Calculated properties

AlN, calcium substitutional on aluminum adjacent to an yttrium substitutional on aluminum, charge +1, spin 1, about Cs symmetry, nucleus: N with 4 Al at 1.85 to 1.90 Å, 2.79 Å from the atom with the most spin, mean of 2 alike
functional: PBEsol on HSE06 geometries
remark: the sign means little, as η is near 1
¹⁴N nuclear quadrupole coupling constant: 0.18 MHz

wurtzite GaN (P63mc), Cd on Ga's site next to interstitial F, charge -1, spin 1/2, about C1 symmetry, nucleus: N with 4 Ga at 1.94 to 1.96 Å, 2.78 Å from the atom with the most spin
functional: r²SCAN on HSE06 geometries
¹⁴N nuclear quadrupole coupling constant: 0.22 MHz
Voronoi spin population of the atom: 0.094 electrons

h-BN (P6$_3$/mmc, #194), antisite boron on the nitrogen sublattice adjacent to a magnesium substitutional on boron, at the measured lattice, charge 0, spin 1/2, about C1 symmetry, nucleus: N with 3 B at 1.42 to 1.47 Å, 2.72 Å from the atom with the most spin
functional: r²SCAN on HSE06 geometries
¹⁴N nuclear quadrupole coupling constant: 0.58 MHz
Voronoi spin population of the atom: 0.033 electrons